Simulation summary

1. ZrPd8(110) slab [I4/mmm]: the study of adsorption in the RPA (on RPBE's orbitals and structures) energy of H on one atom less that at its best other site, in the RPA 0.86 eV
2. Na6GaAs3 [P-1], (001) surface: r2SCAN+rVV10 surface energy 0.34 J/m2